Calculated properties

Formula, Symmetry, Case, Theory, Remark, Result
bare (100) face of Si with tilted dimers in p(2×2) periodicity, -, "one impact of a neutral 12 eV H atom, incident along the normal, on a line that passes 1.79 Å from Si at the top and 0.84 Å from Si 1.4 Å below the top, slab at 0 K, depths below the host's highest atom, negative above it", r2SCAN molecular dynamics, "one trajectory, not a mean", PE gain (t = 85.3 fs) 0.29 eV
HfZrO4, Pc, "Ag on Hf's site, polar orthorhombic phase, Hf and Zr in alternate (001) planes, charge +1, spin 1, about C1 symmetry", HSE06 hybrid DFT, "a lower, rearranged state exists", N↑ − N↓ summed over all Ag atoms 0.07 electrons; N↑ − N↓ summed over all Hf atoms -0.02 electrons; N↑ − N↓ summed over all O atoms 1.99 electrons; N↑ − N↓ summed over all Zr atoms -0.04 electrons
bixbyite In₂O₃, -, "Sn_In-Zn_In complex, charge +1, spin 1/2, on the In site with 6 O at a mean 2.19 Å and the In site with 6 O at a mean 2.19 Å, about C1 symmetry, nucleus: In with 6 O at 2.12 to 2.26 Å, 2.26 Å from the atom with the most spin", HSE06 hybrid DFT, "a lower, rearranged state exists; the isotropic part lacks core polarization", ¹¹⁵In HFC tensor principal value closest to zero -56.0 MHz; principal ¹¹⁵In hyperfine coupling constant of intermediate magnitude -58.2 MHz; largest-magnitude principal value of the ¹¹⁵In hyperfine tensor -63.9 MHz
amorphous Ga-Zn mixed oxide with a molar Ga-to-Zn ratio of 1:1, -, "O atom (bonded to 1 Ga and 2 Zn; 3.33 Å from the defect) at an O vacancy holding one H (charge -1; as H on metal; the missing O was bonded to 2 Ga and 1 Zn; nearest metals Ga at 1.4 Å, Ga at 2.0 Å, Zn at 2.0 Å, Ga at 3.3 Å and Ga at 3.5 Å)", HSE06 on r2SCAN geometries, such values missed their lab check; a learned potential made the glass; metals trap two of the electrons; includes a lasting rearrangement of the glass, ¹⁷O NMR quadrupolar coupling parameter C_Q 5.32 MHz
4H-SiC, P63mc, "Mg on Si's site next to Sc on Si's site, 4H polytype, charge -1, Cs symmetry, local vibrational mode: the 3rd highest of 3, mostly of atoms other than the defect's Mg, in a phonon gap", r2SCAN meta-GGA, "its lab check passed, but had no case like this; the ground state's spin is unsure", "harmonic isotopic frequency shift on replacing ²⁴Mg with ²⁶Mg at the defect's Mg site -1.1 cm^-1; Δν_harm (¹²C→¹³C, one C at 2.10 Å from defect Mg) -14.4 cm^-1"
O-deficient site (V_O) with added Cl close to the a-SiO₂/a-InGaZnO₄ interface, -, 5.6 Å into the amorphous SiO2 from interface 1, HSE06 hybrid DFT, one site in one model; a lower state of another sort isn't counted; not checked against measurements, "binding energy of Cl relative to a free Cl atom (positive if bound), Fermi level at the VBM of amorphous InGaZnO₄ 1.25 eV; Cl binding energy with E_F at midgap of a-InGaZnO₄ (free-atom reference, positive = bound) 2.56 eV; binding energy with respect to atomic Cl (positive = exothermic binding) at E_F = E_C of amorphous InGaZnO₄ 3.87 eV"
baddeleyite-type HfO₂, -, "Hᵢ-Oᵢ complex, net spin 1 μB at charge -2 and 0 μB at charge -3, in a metastable form at charge -3", HISS, one charge is never the lowest (negative U); the pair isn't bound at some charges; from an extrapolated curve; such values missed their lab check, "E(q = -3, R_eq of q = -2) − E(q = -3, R_eq of q = -3) 3.50 eV"
α-quartz GeO₂, #152, "point defect F_O, net spin 0 μB at charge +1 and 1 μB at charge 0", r2SCAN meta-GGA, "one charge is never the lowest (negative U); one vibration describes it poorly; such barriers missed their lab check, and real ones can be far lower", "classical hole trapping barrier from configuration-coordinate potential energy curves, defect charge 0 before capture 0.44 eV"
clean InAs (110) facet, -, "neutral Al atom on In's site, 1.57 nm² cell", ωB97M-V//r2SCAN+rVV10, r2SCAN+rVV10 missed its lab check, "segregation energy from the 6th layer to the outermost layer, negative when segregation is favoured 0.27 eV; E_seg(6→2), negative = favourable -0.02 eV; E(layer 3) − E(layer 6) 0.00 eV; segregation energy from the sixth to the fourth atomic layer, negative if favourable 0.00 eV"
ZrC, Fm-3m, "Sc migration by the vacancy mechanism, on Zr's site, paired with a vacancy of Zr", RPBE on r2SCAN geometries, the same calculation in r2SCAN missed its lab check; a lower path may be missing, activation energy for diffusion with a frozen-in vacancy concentration 4.44 eV
"Br-substituted ZnSe (F-43m, Se-site dopant fraction 6.25%, dopant concentration 1.4×10²¹ cm⁻³)", -, "periodic array of neutral dopants, at the undoped r2SCAN lattice, no spin-orbit coupling", TASK on r2SCAN geometries, the same calculation in HSE06 missed its lab check, "calculated carrier-induced bandgap shift at matched electron density (undoped host, uniform neutralising background) -0.075 eV"
reaction AlH2(MeCp)* → AlH(MeCp)* + H* on Al-terminated D023-ZrAl3(110), -, -, r2SCAN+rVV10//rev-vdW-DF2, the same calculation in rev-vdW-DF2 missed its lab check, E_a from the adsorbed reactant 0.47 eV; transition-state energy referenced to the vapor-phase reactant -2.28 eV
ZB GaAs, -, "As_Ga-Te_As complex, charge 0, spin 1/2, about C3v symmetry, nucleus: Ga with 4 As at 2.44 to 2.45 Å, 7.13 Å from the atom with the most spin, mean of 3 alike", DD-PBE0 on HSE06 geometries, "rough, as it's sensitive to the k-mesh; the isotropic part lacks core polarization", A_iso(⁶⁹Ga) 34.3 MHz; Ga-69 dipolar hyperfine constant A_dip (A∥ = A_iso + 2A_dip) 1.51 MHz
the aqueous oxidation of the Ga-As bond of GaCl2(H2O)-AsH2 (a cluster model of GaAs) by Br2, -, "3 further explicit waters, etchant at 1 mol/L, multistep oxidation", LC-ωPBE-D3(BJ)/SMD//B3LYP-D4, this method missed its lab check; includes the metal's uptake of water; the metal may hold too few waters, "Gibbs energy of the intermediate relative to the separated reactants (with the bond whole and no new group other than water on the metal after the oxidant has split, 25 °C) -166.5 kJ/mol"
"the aqueous conversion of [WOF3(OH)(H2O)]⁻ (distorted octahedral, doublet) to [WOF3(OH)]⁻ (trigonal bipyramidal, doublet)", -, balanced by liquid water, r2SCAN-D4/SMD//B3LYP-D4 with no outer waters, not checked against measurements, standard Gibbs energy difference (products − reactants) at 25 °C 3.8 kJ/mol
the reaction CH2CHCH2* → CH2CCH2* + H* on Pt(111), -, -, harmonic transition-state theory on rev-vdW-DF2, this method missed its lab check on barriers, "200 °C forward rate constant, log10(k/s⁻¹) 6.3; 300 °C forward rate constant, log10(k/s⁻¹) 7.6; 400 °C forward rate constant, log10(k/s⁻¹) 8.5; log10(k_rev/s⁻¹) at 300 °C, per site at unit coverages 7.7"